DFT results

## tetragonal TlCuS (P4/nmm, no. 129), isolated sheet, 1 monolayer
GW (G0W0 from PBEsol) results
calculated bandgap energy: 1.3 eV